First-principles data

| crystal | case | functional | remark | result |
|---|---|---|---|---|
| the reaction SiH3CH2CHCH2* → SiH2CH2CHCH2* + H* on Si-terminated NiSi2(111) | - | RPBE//rev-vdW-DF2 | - | forward activation barrier from the adsorbed reactant 1.00 eV; ETS − E(gas-phase reactant) 0.76 eV |
| the reaction SiIN(C(CH3)(NCH3))(CH3)* → Me-amd* + SiI* on Si-terminated CoSi2(111) | Me-amd: N,N'-dimethylacetamidinate | rev-vdW-DF2 | this method missed its lab check | forward activation barrier from the adsorbed reactant 1.01 eV |
| the reaction SiCl3OH* → SiCl2OH* + Cl* on Si-terminated tetragonal MoSi2(112) | - | optB88-vdW//rev-vdW-DF2 | the same calculation in rev-vdW-DF2 missed its lab check | forward activation barrier from the adsorbed reactant 0.74 eV; ETS − E(gas-phase reactant) 0.10 eV |
| MoF6* dissociation to MoF5* + F* on CH3/Mo(110) with 5.3 CH3 species/nm² | surface cell area 1.12 nm² | rev-vdW-DF2 | this method missed its lab check on clean surfaces' barriers; the barrier may be too high, as the path starts above the reactants' lowest state | forward activation barrier from the adsorbed reactant 0.48 eV; ETS − E(gas-phase reactant) -2.14 eV |
| reaction Ru(C2H5)Cp(CO)2* → Ru(C2H5)Cp(CO)* + CO* on Ru(0001) precovered with 3.1 C2H5 per nm² | surface cell area 1.59 nm² | RPBE//rev-vdW-DF2 | the barrier may be too high, as the path starts above the reactants' lowest state; the reactant is unbound in this method, so this means little | forward activation barrier from the adsorbed reactant 0.49 eV |
| the reaction CH3N* → CH2N* + H* on Al/Ni-terminated NiAl(110) | - | optB88-vdW//rev-vdW-DF2 | the same calculation in rev-vdW-DF2 missed its lab check | forward activation barrier from the adsorbed reactant 1.06 eV |
| surface reaction SiCl3CH3_ads → CH3_ads + SiCl3_ads on tetragonal WSi2(112), Si termination | - | RPBE//rev-vdW-DF2 | only an estimate, as no saddle converged; the reactant is unbound in this method, so this means little | forward activation barrier from the adsorbed reactant 2.13 eV |
| H atom transfer from adsorbed CH3CCHC to the Al-terminated θ-CuAl2(001) surface, leaving CH2CCHC* | - | optB88-vdW//rev-vdW-DF2 | the same calculation in rev-vdW-DF2 missed its lab check; the surface itself rearranges | forward activation barrier from the adsorbed reactant 1.02 eV |
| CoH(PF3)(a) → Co(PF3)(a) + H(a) on CoAl(110)-Al/Co | - | rev-vdW-DF2 | this method missed its lab check; a ligand is bound by another atom than usual; the program warned about an electronic state | forward activation barrier from the adsorbed reactant 0.16 eV |
| the reaction TiBr* → Ti* + Br* on Si-terminated C49-TiSi2(021) (axes a < c < b) | - | optB88-vdW//rev-vdW-DF2 | the same calculation in rev-vdW-DF2 missed its lab check; the surface itself rearranges | forward activation barrier from the adsorbed reactant 1.04 eV |
| reaction SiI* → I* + Si* on Si-terminated TiSi(210) (axes b < c < a) | - | r²SCAN+rVV10//rev-vdW-DF2 | the same calculation in rev-vdW-DF2 missed its lab check | forward activation barrier from the adsorbed reactant 0.15 eV |
| elementary step CH2CH* + * → C2H2* + H* on Rh(211) | - | optB88-vdW//rev-vdW-DF2 | the same calculation in rev-vdW-DF2 missed its lab check | forward activation barrier from the adsorbed reactant 0.54 eV |
| NHNH* dissociation to 2 NH* on Ni(111) | - | RPBE//rev-vdW-DF2 | - | forward activation barrier from the adsorbed reactant 0.56 eV; ETS − E(gas-phase reactant) -0.41 eV |
| the reaction acac* → CH3C(O)CHC(CH2)O* + H* on Ni/Si-terminated NiSi(111) | acac: acetylacetonate | r²SCAN+rVV10//rev-vdW-DF2 | the same calculation in rev-vdW-DF2 missed its lab check | forward activation barrier from the adsorbed reactant 0.81 eV |
| the reaction CCHCO* → CHC* + CO* on Ir(111) precovered with 4.8 CH3C per nm² | 1.03 nm² cell | r²SCAN+rVV10//rev-vdW-DF2 | the same calculation in rev-vdW-DF2 missed its lab check on clean surfaces' barriers | forward activation barrier from the adsorbed reactant 0.92 eV; activation barrier for the back reaction starting from separately adsorbed products 1.09 eV; transition-state energy relative to that on the clean surface, both referenced to the gas phase 0.49 eV |
| dissociation of Ta(NH)F4* into TaNF4* and H* on N-terminated ε-TaN(10-11) | - | optB88-vdW//rev-vdW-DF2 | the same calculation in rev-vdW-DF2 missed its lab check | forward activation barrier from the adsorbed reactant 0.99 eV |